Calculations on Ge$_5$Si$_3$Sn$_2$ (No. 8) with PBEsol yield a computed energy gap between occupied and unoccupied states of 0.087 eV.
Calculations on B$_2$Cu$_2$O$_6$Sr (No. 140) with HSE06 (remark: not the ground state) yield a computed energy gap between occupied and unoccupied states of 3.356 eV and a maximum spin magnetic moment on a single atom of 0.735 μ_B.
With AM05, we obtain for gallium replacing sulfur (Ga$_{S}$) in orthorhombic InS (No. 58) (substitution level 1/16) (remark: doubtful) a computed energy gap between occupied and unoccupied states of 0.000 eV.
Calculations on a neutral vacant oxygen site (Va$_{O}$) (site 1 of 3) in CuO$_8$P$_2$Sr$_2$ (No. 12) (calculated in a cell of 26 atoms) with HSEsol (remark: not the ground state) yield a computed energy gap between occupied and unoccupied states of 2.060 eV, a total spin magnetic moment of the cell of 2 μ_B and a maximum spin magnetic moment on a single atom of 0.730 μ_B.
With BLYP+D3(BJ), we obtain for arsenic replacing nitrogen (As$_{N}$) (next to 1 Ge and 3 Si) in Ge$_2$N$_8$Si$_3$Sn (No. 166) (substitution level 1/16) a computed energy gap between occupied and unoccupied states of 0.000 eV.
With RS-DDH, we obtain for a neutral vacant oxygen site (Va$_{O}$) (site 1 of 5) in O$_5$Sc$_2$Zn$_2$ (No. 160) (calculated in a cell of 36 atoms) a computed energy gap between occupied and unoccupied states of 2.337 eV.
Calculations on Zn substituting for Mn in Ac2MnNiO6 (C2/m) (1 in 4) with PBEsol yield a computed energy gap between occupied and unoccupied states of 0.000 eV.
Calculations on a neutral Sb-on-In antisite (site 2 of 3) in In6As5Sb (C2) (36-atom cell) with r²SCAN+rVV10 yield a computed energy gap between occupied and unoccupied states of 0.000 eV.
With DD-r²SCANH, we obtain for chlorine replacing selenium (Cl$_{Se}$) in Ag$_3$RbSe$_2$ (No. 164) (substitution level 1/12) a computed energy gap between occupied and unoccupied states of 1.566 eV, a total spin magnetic moment of the cell of 1 μ_B and a maximum spin magnetic moment on a single atom of 0.150 μ_B.
With LDA, we obtain for a neutral vacant platinum site (Va$_{Pt}$) (6-fold site) in MnO$_6$Pt$_3$ (No. 65) (calculated in a cell of 30 atoms) (remark: not the ground state; doubtful: the moment doesn't fit the electron count, so bands are partly filled on this k-mesh) a computed energy gap between occupied and unoccupied states of 0.000 eV.
With optB88-vdW, we obtain for a neutral vacant arsenic site (Va$_{As}$) (site 3 of 5) in As$_5$Ga$_4$In (No. 8) (calculated in a cell of 30 atoms) a computed energy gap between occupied and unoccupied states of 0.000 eV.
With BLYP, we obtain for Ba$_2$LaO$_6$Ru (No. 2) (remark: not the ground state) a computed energy gap between occupied and unoccupied states of 0.165 eV.
Calculations on bismuth replacing germanium (Bi$_{Ge}$) in clinopyroxene GeMnO$_3$ (substitution level 1/8) with HSE06 (remark: not the ground state) yield a computed energy gap between occupied and unoccupied states of 1.581 eV, a total spin magnetic moment of the cell of 39 μ_B and a maximum spin magnetic moment on a single atom of 4.409 μ_B.
Calculations on indium replacing magnesium (In$_{Mg}$) in trirutile-type Bi$_2$MgO$_6$ (25% In doping) with r²SCAN+rVV10 yield a computed energy gap between occupied and unoccupied states of 0.000 eV.
With HSE06, we obtain for cadmium replacing antimony (Cd$_{Sb}$) (site 3 of 3) in a sheet of Sb$_3$ScSe$_4$Te$_2$ (substitution level 1/6) a computed energy gap between occupied and unoccupied states of 0.000 eV.
Calculations on S substituting for Se (site 1 of 2) in Hg7Se2Te5 (Cm) (1 in 6) with HSE06 yield a computed energy gap between occupied and unoccupied states of 0.064 eV.
With PBEsol, we obtain for lead replacing iron (Pb$_{Fe}$) in FeK$_2$O$_4$Tl (No. 82) (substitution level 1/4) (remark: not the ground state) a computed energy gap between occupied and unoccupied states of 0.040 eV.
With HSE06, we obtain for zinc replacing tungsten (Zn$_{W}$) in O$_3$W (No. 113) (substitution level 1/8) a computed energy gap between occupied and unoccupied states of 0.359 eV, a total spin magnetic moment of the cell of 2 μ_B and a maximum spin magnetic moment on a single atom of 1.132 μ_B.
With HSE06, we obtain for bismuth replacing platinum (Bi$_{Pt}$) in PtS$_3$Se$_5$Sn$_3$ (No. 156) (substitution level 1/4) a computed energy gap between occupied and unoccupied states of 0.000 eV.
With PBEsol, we obtain for tellurium replacing arsenic (Te$_{As}$) (site 3 of 3) in Al$_2$As$_3$In$_2$Sb (No. 25) (substitution level 1/12) a computed energy gap between occupied and unoccupied states of 0.000 eV.
With N12, we obtain for Hf substituting for Sn in stannite Cu2HgSnSe4 (I-42m) (1 in 4) a computed energy gap between occupied and unoccupied states of 0.000 eV.
With PBEsol, we obtain for Si15Cl (Cm) (far pair) a computed energy gap between occupied and unoccupied states of 0.155 eV.
With r²SCAN+D3(BJ)-ATM+SOC, we obtain for germanium replacing titanium (Ge$_{Ti}$) in 1T-S$_2$Ti (substitution level 1/9) a computed energy gap between occupied and unoccupied states of 0.000 eV.
Calculations on the neutral indium self-interstitial (In$_{i}$) in AlGa$_4$InSb$_6$ (No. 3) (calculated in a cell of 24 atoms) with AM05 yield a computed energy gap between occupied and unoccupied states of 0.000 eV.